{"formula": "Ba3Ti2PbO9", "sg": "P-3m1", "case": "neutral O monovacancy (next to 1 Pb and 1 Ti), supercell size: 30 atoms, reference: pure elements", "xc": "optB88-vdW", "remark": "doubtful: it includes the strain energy of another functional's geometry", "formation energy [eV]": 2.0}
{"formula": "MgZr3C2", "sg": "P63/mmc", "case": "neutral native Zr interstitial, supercell size: 36 atoms, reference: pure elements", "xc": "DFT (PBEsol)", "formation energy [eV]": 0.8}
{"formula": "ZrSn2Se6", "sg": "P-31m", "xc": "DFT-LDA", "remark": "doubtful: it includes the strain energy of another functional's geometry", "enthalpy of formation [eV per atom]": -0.6}
{"formula": "V8Cr", "sg": "I4/mmm", "xc": "DFT (PBEsol)", "volume per atom [Å^3/atom]": 13}